DFT results

V_O–Cl complex near the a-SiO2/a-InGaZnO4 interface, 1.6 Å deep in a-SiO2, measured from interface 1; HISS (remark: one site in one model; shallow levels aren't counted; includes a wider rearrangement of the stack); stable charge across the gap of amorphous InGaZnO4: 1 e
O-deficient, Ca-doped monoclinic Hf0.5Zr0.5O2 (P21/c), 3.12% of cation sites holding Ca and 1.56% of O sites empty for charge neutrality, epitaxially strained to the (001) plane of the polar phase at -1% biaxial strain, in its own lowest-energy orientation, single Zr16Hf15CaO63 SQS; HSE06 on r2SCAN+rVV10 geometries (remark: not checked against measurements); highest filled level relative to the polar Pca21 film's (aligned at the anions): -0.08 eV; lowest empty level relative to the polar Pca21 film's (aligned at the anions): 0.13 eV
the gas-phase dissociative ionization e⁻ + GaMe2(OEt) → GaMe(OEt)⁺ + CH3 + 2 e⁻; r2SCAN-D4//ωB97X-D3(BJ) (remark: not checked against measurements); thermochemical threshold energy at 0 K: 9.42 eV
bare Cu(111), inhibitor layer of butanoic acid (bound by nPrCOOH → C4H7O2* + ½ H2), 1.48 nm² cell; r2SCAN+rVV10 (remark: this method missed its lab check on layers' densities and losses); saturation coverage (until sites run out or further molecules gain over 0.6 eV less than the first): 6.1 molecules per nm²
diffusion of the Al vacancy along the Σ9 (221)[1-10] symmetric tilt grain boundary in CsCl-type NiAl; RPBE (remark: not checked against measurements); segregation energy from the same defect in bulk NiAl (negative if bound): -0.27 eV
bare Ru(0001) versus 4H-SiC(0001), with one H on each top Si atom, initial uptake of bis(ethylcyclopentadienyl)ruthenium after the inhibitor (dimethylamino)trimethylsilane (100 Pa; a full layer wherever it stays), gas-phase precursor at a pressure of 10 Pa; transition-state theory on rev-vdW-DF2//r2SCAN+rVV10 (no better than guessing on published processes) (remark: this method missed its lab check on sticking probabilities; first steps on ideal surfaces, not a film's selectivity; this approach missed its lab check on selectivity; uptake on H-terminated SiC is rough; uptake on Ru(0001) is rough); log10 of the uptake rate on Ru(0001) over that on H-terminated SiC (150 °C): 30.4; log10 of the uptake rate on Ru(0001) over that on H-terminated SiC (250 °C): 24.3; log10 of the uptake rate on Ru(0001) over that on H-terminated SiC (350 °C): 20.0
alpha-quartz SiO2, gallium atom occupying a silicon lattice site complexed with a nitrogen atom occupying an oxygen lattice site (GaSi–NO), charge -1, spin 1/2, about C1 symmetry, nucleus: O with 1 Si at 1.57 Å and 1 Ga at 1.81 Å, 2.96 Å from the atom with the most spin; r2SCAN on HSE06 geometries; quadrupole coupling eQVzz/h of ¹⁷O: -4.32 MHz; net spin on the atom (in its Voronoi cell): 0.015 electrons
gaseous GeBr3I⁺, doublet, cation of: tribromoiodogermane; ωB97X-D3(BJ); largest Br-Ge-I angle: 113 degrees
ZrSb2 (space group No. 58), r²SCAN geometry, c < a < b setting; LAK + Boltzmann transport with a constant mean free path (remark: not checked against measurements); transverse orbital magnetoresistance Δρ/ρ (averaged over three axes, with field times mean free path at 100 T nm): 3.0 %; transverse orbital magnetoresistance Δρ/ρ (averaged over three axes, with field times mean free path at 1000 T nm): 87 %; longitudinal orbital magnetoresistance Δρ/ρ (averaged over three axes, with field times mean free path at 100 T nm): 0.94 %; longitudinal orbital magnetoresistance Δρ/ρ (averaged over three axes, with field times mean free path at 1000 T nm): 15 %
interstitial H in amorphous In-Ga-Zn oxide (In:Ga:Zn = 1:3:6), 154-atom sample no. 5; HSE06 (remark: a learned potential made the glass; the activation energy is too high, to judge by measurements); long-range migration barrier from the deepest site (charge +1): 1.30 eV
ordered Hf0.5Zr0.5O2 (space group No. 7), nitrogen interstitial defect (N_i), polar orthorhombic phase, Hf and Zr in alternate (001) planes, charge 0, at a 3-fold site of O, C1 symmetry, local vibrational mode: the only one, mainly a stretch of O-N; HSE06 at r2SCAN's lattice (remark: its lab check passed, but had no case like this); harmonic wavenumber: 1223 cm-1
gaseous GeH3Br; PBE0-D3(BJ); Ge-H distance (centre to ligand): 1.523 Å; Ge-Br distance (centre to ligand): 2.306 Å; intrinsic atomic orbital charge on the central Ge: 0.51 e; Bader charge on the central Ge: 1.46 e
gaseous Cu(NEtMe), name: (ethylmethylamido)copper; binary-encounter-Bethe (BEB) theory on Hartree-Fock orbitals with an ωB97M-V threshold (remark: not checked against measurements; Hartree-Fock's electronic state may differ from DFT's); total electron-impact ionization cross section at 8 eV: 0.263 Å²; total electron-impact ionization cross section at 10 eV: 0.745 Å²; total electron-impact ionization cross section at 12 eV: 1.30 Å²; total electron-impact ionization cross section at 15 eV: 2.48 Å²; total electron-impact ionization cross section at 20 eV: 5.10 Å²; total electron-impact ionization cross section at 30 eV: 9.03 Å²
the gas-phase dissociative ionization e⁻ + Zn(allyl)Me → Zn(allyl) + CH3⁺ + 2 e⁻; r2SCAN-D4//ωB97X-D3(BJ) (remark: not checked against measurements); thermochemical threshold energy at 0 K: 12.94 eV
gaseous Ti(NHMe)4; PBE0-D3(BJ); dipole moment: 0.37 D; HOMO energy: -6.12 eV; computed HOMO-LUMO gap: 5.61 eV; zero-point energy: 562.1 kJ/mol; standard entropy at 298 K: 524 J/(mol K); harmonic wavenumber of the strongest infrared band: 2991 cm-1
beta-Si3N4, manganese interstitial defect (Mn_i), at the energy minimum of the migration path; HSE06 (remark: not checked against measurements); relaxation volume (charge 0): 2.3 Å³
SiHOC(CH3)(CHC(CH3)(O))* → acac* + SiH* on Ru(10-15), acac: acetylacetonate; harmonic transition-state theory on RPBE//rev-vdW-DF2 (remark: the saddle has no imaginary mode on a rigid slab; a lower path, on which other bonds change too, may exist; the barrier may be far too high, as the path may not begin at the reactant's lowest pose; the saddle is mainly another motion than the bond's breaking); log10 of the backward rate constant in s⁻¹ (300 °C, per site at unit coverages): -3.4
theta-CuAl2 (space group I4/mcm), P on Cu's site; r2SCAN (remark: not checked against measurements); relaxation volume: 3.8 Å³; slope of the formation energy with tensile biaxial strain in the (001) plane: 29 meV/%; slope of the formation energy with tensile strain under uniaxial stress along [100]: 9 meV/%
fluorinated (-111)-oriented slab of monoclinic HfO2 with 18.3 × 10¹⁴ fluorine atoms per cm², ligand transfer F* + SiHCl(CH3)2 → Cl* + SiHF(CH3)2, which hands Cl to a top Hf atom (originally bonded to 5 F and 3 O), in-plane supercell area: 1.31 nm2; RPBE//r2SCAN+rVV10 (remark: not checked against measurements; the starting site has a lower form; the surface is metastable, as it has a lower form); adsorption energy before reaction (negative if bound): 0.37 eV; reaction energy (from the separated reactants to the adsorbed products, before desorption): 2.00 eV
dissociation of adsorbed cyclo[C(CH2CH3)(O)CHCHCHCH] into adsorbed EtCp and adsorbed O on the Mo(110) surface; harmonic transition-state theory on r2SCAN+rVV10//rev-vdW-DF2 (remark: the same calculation in rev-vdW-DF2 missed its lab check on barriers); log10 of the forward rate constant in s⁻¹ (200 °C): 10.7; log10 of the forward rate constant in s⁻¹ (300 °C): 11.2; log10 of the forward rate constant in s⁻¹ (400 °C): 11.5; log10 of the backward rate constant in s⁻¹ (300 °C, per site at unit coverages): -4.1
5-layer stack of H-MoTe2 in AbA CaC AbA CaC AbA stacking, stacking listed bottom to top, anions in uppercase; rev-vdW-DF2 (remark: not checked against measurements); valence band maximum relative to the vacuum above: -5.022 eV; conduction band minimum relative to the vacuum above: -4.197 eV
substitutional La_Zr defect at the (010) 180° domain wall of Pca2_1 ZrO2, no sign change of the tetragonal X2⁻ mode, polar layers in register, net charge -1, defect at fractional position (0, 0, 0) of the nonpolar parent, wall area 54 Å² per defect; PBEsol on r2SCAN+rVV10 geometries (remark: not checked against measurements; uncorrected for its images' field, which can attract the wall); size of its energy difference between the two domains: 0.000 eV
clean Si(001)-(2×1) under +1.5% biaxial strain, reaction SiHCl3(g) → SiHCl2* + Cl* (dissociative adsorption; the two halves go to the two atoms of one dimer) at whichever two nearby dimer atoms give the lowest path (bare Si and bare Si), 2.44 nm² simulation cell; r2SCAN+rVV10 (remark: this method missed its lab check on barriers; a barrierless path may exist); activation barrier (from the adsorbed state): 0.12 eV; transition-state energy (relative to the separated reactants): -0.27 eV; reverse barrier: 2.20 eV; overall barrier (largest rise from any state to a later one): 0.12 eV
rutile TiO2 codoped with 2 Sc_Ti and 2 Cl_O per 8 f.u., lowest arrangement found, stress-free, space group Imma, the ideal rutile cell's axes a ≤ b, single domain at 0 K and fixed strain; PBEsol (remark: the same calculation in r2SCAN+rVV10 missed its lab check; its symmetry isn't settled; undoped rutile TiO2 comes out much too soft); permittivity between fields of ±1 MV/cm (along b): 155; polarization induced by 1 MV/cm (along b): 13.64 μC/cm²; energy density stored at 1 MV/cm (along b): 5.24 J/cm³